Calculated properties

Formula, Symmetry, System, Theory, Remark, Result
ZrTiPdIn, P4mm, -, HSE, doubtful, ⟨vF⟩ 3.676 10⁵ m/s
Hg5S4Te, R3m, -, GGA-PBEsol, -, formation energy per atom -0.16 eV/atom
Rb2YScS4, P2/m, -, GGA-PBEsol, -, bulk modulus K 49 GPa
NbTe2Br2, P-1, +3% biaxial strain in the (001) plane, M06-HF, -, computed Eg (direct) 6.019 eV
Ti3Zn2Ga, Cmmm, -, MACE-MPA-0 (machine-learned potential), without LO-TO splitting, highest-frequency Γ mode without LO–TO splitting 245 cm^-1
NaHgBiS4, I-4, -, HSE, -, computed band gap 1.68 eV
MgZrNi2, Fm-3m, +1.5% shear strain between [001] and [110], r²SCAN, -, electronic density of states near the Fermi level (within about 0.2 eV) 0.688 states/eV per atom; ⟨vF⟩ 4.820 10⁵ m/s; strain energy Es 0.727 meV/atom; shear stress σs 1.006 GPa
AgAlS2, R-3m, -, r²SCAN, without LO-TO splitting, highest-frequency Γ mode without LO–TO splitting 463 cm^-1
Mg2CdSe2Te, Cmc2_1, -2% uniaxial strain along [100], GGA-PBEsol, -, lowest zone-center optical phonon frequency (negative if imaginary) 36.58 cm^-1; mean clamped-ion dielectric constant 5.868; direction-averaged n(0) 2.422
AcInSe2, P2_1/m, -, PBEsol+SOC, -, computed band gap 1.34 eV
NiSi, P2_13, on the lattice of NiGe, PBEsol+DMFT, -, largest long-lived d-shell local moment in the paramagnetic state 0.024 μB; highest instantaneous on-site magnetic moment of the d electrons 0.983 μB; quasiparticle mass enhancement 1/Z 1.173
MgScTa, I4mm, on the lattice of MgScZr, r²SCAN, -, lowest zone-center optical phonon frequency (negative if imaginary) 160.9 cm^-1